Q: What does r2SCAN-D4//PBE0-D3(BJ) give for the gas-phase reaction GeMe3(NSi2H6) → GeMe3 + NSi2H6 (NSi2H6: disilylamido) (remark: not checked against measurements)?
A: The bond dissociation enthalpy at 298 K is 378.1 kJ/mol.

Q: What does HSE06 hybrid DFT give for wurtzite-type AlN substituted with beryllium on 6.25% of the cation sites and compensating nitrogen vacancies on 2.08% of the nitrogen sites (stress-free, one quasi-random Al45Be3N47 cell, single domain) (remark: not checked against measurements)?
A: The piezoelectric stress constant e33 is 1.54 C m⁻², the piezoelectric stress constant e31 is -0.53 C m⁻², the piezoelectric stress constant e15 is -0.28 C m⁻² and the piezoelectric stress constant e31,f of a clamped thin film is -1.00 C m⁻².

Task: estimate the r2SCAN+rVV10 result for an MFM capacitor at V = 0 (film: Pca21 Hf₀.₅Zr₀.₅O₂ (001), both electrodes: VN (111) with N termination) (8 cation planes thick, ordered alloy, rock-salt VN strained to fit the film, abrupt single-domain model, polarization counted from cubic fluorite, planes counted from the interface that the polarization points away from) (remark: not checked against measurements; an electrode reconstructed).
Answer: out-of-plane polar off-centering of cations relative to anions in cation plane 2 0.36 Å, out-of-plane polar off-centering of cations relative to anions in cation plane 3 0.37 Å, out-of-plane polar off-centering of cations relative to anions in cation plane 4 0.37 Å, out-of-plane polar off-centering of cations relative to anions in cation plane 5 0.37 Å, out-of-plane polar off-centering of cations relative to anions in cation plane 6 0.38 Å and out-of-plane polar off-centering of cations relative to anions in cation plane 7 0.39 Å

Q: What does ωB97M-V without VV10//ωB97X-D3(BJ) give for gaseous RuBr(CO)4 (name: bromotetracarbonylruthenium)?
A: The net dipole moment is 3.37 D.